Calculated properties

Crystal & Symmetry & Functional & net magnetization [μB per atom] \\
\hline
CsMgScSe2S & No. 11 & r2SCAN+rVV10 & 0.00 \\
ZnGeTeO6 & P312 & DFT-r2SCAN & 0.00 \\
nickel zinc arsenide (NiZnAs) & No. 215 & DFT-r2SCAN & 0.00 \\
technetium arsenide (TcAs) & No. 198 & DFT-r2SCAN & 0.00 \\
lanthanum gallium carbide (La3GaC) & No. 62 & DFT-PBEsol & 0.00 \\
calcium palladium sulfide (CaPd3S4) & No. 223 & DFT-r2SCAN & 0.00 \\
sodium tin arsenide (NaSn2As2) & No. 166 & DFT (LDA) & 0.00 \\
Pb2Zr9N8 & P-3m1 & DFT-r2SCAN & 0.00 \\
lead indium oxide (PbIn15O24) & No. 148 & DFT-HSE06 & 0.00 \\
NaIn3Se3 & Pnnm & r2SCAN+rVV10 & 0.00 \\
Ca5Pd24Ag2Tl intermetallic & No. 65 & DFT-r2SCAN & 0.00 \\
NiCu2Sn3 intermetallic & No. 194 & DFT-r2SCAN & 0.00 \\
Ga2Al2SiSb2Te & No. 5 & r2SCAN+rVV10 & 0.00 \\
potassium lithium phosphide (KLi2P) & No. 59 & DFT-HSE06 & 0.00 \\
Ti6GaC5Sb & No. 156 & DFT-r2SCAN & 0.00 \\
Zr3AsN3 & No. 193 & DFT-r2SCAN & 0.00 \\